{"formula": "sodium magnesium phosphide (NaMgP)", "sg": "P4/nmm", "xc": "HSE06 hybrid DFT", "theoretical band gap [eV]": 2.42}
{"formula": "tungsten molybdenum telluride (W2MoTe6)", "sg": "Cmcm", "xc": "HSE06 hybrid DFT", "theoretical band gap [eV]": 1.14}
{"formula": "Sr2ZnO2Se", "sg": "R3m", "xc": "DD-r2SCANH with spin-orbit coupling", "theoretical band gap [eV]": 4.10}
{"formula": "lead(II) oxide", "sg": "I4/mmm", "xc": "HSE06 hybrid DFT", "theoretical band gap [eV]": 2.81, "experimental value": "PbO (tetragonal, P4/nmm): band gap 1.9 eV (indirect)"}
{"formula": "barium oxide (Ba38O39)", "sg": "I4/m", "xc": "r2SCAN meta-GGA", "theoretical band gap [eV]": 0.00}
{"formula": "thorium ruthenium silicide (ThRu2Si2)", "sg": "I4/mmm", "xc": "HSE06 hybrid DFT", "theoretical band gap [eV]": 0.00}
{"formula": "Ba2CeYTi2N6", "sg": "P-1", "xc": "HSE06 hybrid DFT", "theoretical band gap [eV]": 2.00}
{"formula": "Ba2GaSbO6", "sg": "Fm-3m", "xc": "DD-RSH-CAM with spin-orbit coupling", "theoretical band gap [eV]": 3.26}
{"formula": "cesium barium titanium oxide (Cs2Ba14Ti2O17)", "sg": "P4/nmm", "xc": "HSE06 hybrid DFT", "theoretical band gap [eV]": 0.00}
{"formula": "zinc-blende ZnS", "sg": "F-43m", "xc": "HSE06 hybrid DFT", "theoretical band gap [eV]": 3.28, "experimental value": "band gap 3.66 eV (zincblende, 300 K, direct)"}
{"formula": "beryllium zinc phosphide (BeZnP4)", "sg": "P21/c", "xc": "HSE06 hybrid DFT", "theoretical band gap [eV]": 1.81}
{"formula": "intermetallic BaIr8Ga6Bi2", "sg": "P4/mmm", "xc": "r2SCAN meta-GGA", "theoretical band gap [eV]": 0.00}